Calculated properties

Formula	Space group	System	Theory	Computed minimum direct energy gap [eV]
AlNO4	P3221, trigonal	-	DFT (r2SCAN)	6.526
Mg2GeSiO6	R3, rhombohedral	-	DFT-PBE	4.545
MgGeZnO3	P3m1, trigonal	cell parameters taken from MgCdZnO3	DFT (r2SCAN)	1.331
Sn2Ge2SSe3	Pm	+1.2% uniaxial strain along [100]	DFT (LDA)	0.846